First-principles data

Calculations on substitutional Si on the In site at the P-core 90° Shockley partial in indium monophosphide [F-43m, no. 216] (Burgers vector 1/6⟨112⟩, line along ⟨110⟩, glide plane (111), core structure: glide set, with the double-period reconstruction, one defect per 16.7 Å of line) with r2SCAN meta-GGA yield a nearest-neighbor distance of Si at the dislocation core, charge state +1 of 2.27 Å, a Löwdin charge on Si at the dislocation core in charge state +1 of 0.50 e, a distance of the lowest-energy site from the dislocation core centre, charge state +1 of 6.5 Å and an excess Voronoi volume of its most stable site in the clean dislocation core, for charge state +1 of -3.4 %.